Calculated properties

We ran DFT-r2SCAN on ScAuAg [I4mm] (uniaxial strain ∥ [110]: +1%) and found that its calculated electronic band gap is 0.00 eV. When magnesium fluorotitanate (MgTiF₆) [Fm3̄m] is calculated with DFT-HSE06, the calculated electronic band gap is 6.84 eV.